DFT results

amorphous SiO₂ with 4.1 OH/nm², band of the bend of OH bonded to Si (the lower in wavenumber of 2 such; 3 modes per cell) at the reacting site before the step O-H* + O-Ru(C5H5)* → (O)2Ru* + CpH (earlier: RuCp2 binds at O-H and loses Cp as CpH), 1.5 nm² cell by r2SCAN+rVV10 (remark: such values missed their lab check in r2SCAN+rVV10; one small patch, and a learned potential made the glass) => intensity-weighted average harmonic wavenumber 858 cm⁻¹
(0001)-oriented β-Si₃N₄ with 6.0 NH₂ and 6.0 NH surface species per nm², band of the rock of CH3 bonded to N (mixed with the rock of CH3 bonded to C; the higher in wavenumber of 2 such; 2 modes per cell) at the reacting site before the step N-Hf(NH2)(NEtMe)2* + NH3 → N-Hf(NH2)2(NEtMe)* + HNEtMe (earlier: Hf(NEtMe)4 binds at N-H and loses NEtMe as HNEtMe, then NH3 replaces the grafted group's NEtMe with NH2, releasing HNEtMe), 1.5 nm² cell by rev-vdW-DF2 (remark: such values missed their lab check in r2SCAN+rVV10) => intensity-weighted average harmonic wavenumber 1199 cm⁻¹